Simulation summary

Ho2C2Se in C2/c, no. 15
functional: DFT-r2SCAN
shear modulus: 43 GPa
Young's modulus: 111 GPa

V3O5 in P2/c
functional: r²SCAN+U+rVV10
shear modulus: 94 GPa
Young's modulus: 246 GPa

Tl3TaSe4 (thallium tantalum selenide) in I-43m, no. 217
functional: DFT-r2SCAN
shear modulus: 7 GPa
Young's modulus: 18 GPa

AlAu7Ba4F32 in P1, no. 1
functional: DFT-r2SCAN
shear modulus: 10 GPa
Young's modulus: 28 GPa

Rh7W in C2/m, no. 12
functional: DFT-r2SCAN
shear modulus: 153 GPa
Young's modulus: 391 GPa

W4HfO12 in I4/mmm, no. 139
functional: r²SCAN+U
shear modulus: 107 GPa
Young's modulus: 267 GPa

Mn2La3Sb3O14 in R-3m, no. 166
functional: r²SCAN+U
shear modulus: 82 GPa
Young's modulus: 212 GPa

Cu2HgSiTe4 in I-4
functional: r²SCAN+rVV10
shear modulus: 23 GPa
Young's modulus: 60 GPa

ZnCd3Ag4 in P4/mmm, no. 123
functional: DFT-r2SCAN
shear modulus: 21 GPa
Young's modulus: 58 GPa

ZnCu6Ti in Pmm2, no. 25
functional: r²SCAN+rVV10
shear modulus: 53 GPa
Young's modulus: 144 GPa

AlNa3Te3 in P2_1/c, no. 14
functional: r²SCAN+rVV10
shear modulus: 8 GPa
Young's modulus: 22 GPa

Fe2B2O5 (iron(II) pyroborate) in P-1, no. 2
functional: DFT-r2SCAN
shear modulus: 38 GPa
Young's modulus: 103 GPa

Zn2Au4Dy3 in Pnma, no. 62
functional: r²SCAN+rVV10
shear modulus: 26 GPa
Young's modulus: 73 GPa

PtTi3N in Cmcm, no. 63
functional: DFT-r2SCAN
shear modulus: 96 GPa
Young's modulus: 250 GPa

GaZn2AgSe4 in I-42m, no. 121
functional: DFT-r2SCAN
shear modulus: 24 GPa
Young's modulus: 63 GPa

Rb2HfSi3O9 in P63/m
functional: r²SCAN+rVV10
shear modulus: 49 GPa
Young's modulus: 121 GPa

GdO in Fm-3m
functional: DFT-r2SCAN
shear modulus: 84 GPa
Young's modulus: 213 GPa

AgCu4Sr in Cmmm, no. 65
functional: DFT-r2SCAN
shear modulus: 33 GPa
Young's modulus: 87 GPa

FeSi-type SnRh
functional: DFT-r2SCAN
shear modulus: 63 GPa
Young's modulus: 166 GPa

Sc5SeS5 in C2/m, no. 12
functional: DFT-r2SCAN
shear modulus: 58 GPa
Young's modulus: 141 GPa

BaPd3Bi2 in C2/m
functional: DFT-r2SCAN
shear modulus: 22 GPa
Young's modulus: 60 GPa

CrZn7Mg24Te32 in P-42m, no. 111
functional: r²SCAN+rVV10
shear modulus: 14 GPa
Young's modulus: 38 GPa

MoHfN in P4/nmm, no. 129
functional: r²SCAN+rVV10
shear modulus: 161 GPa
Young's modulus: 403 GPa

SnCrAsO6 in P4_2nm, no. 102
functional: r²SCAN+U
shear modulus: 120 GPa
Young's modulus: 306 GPa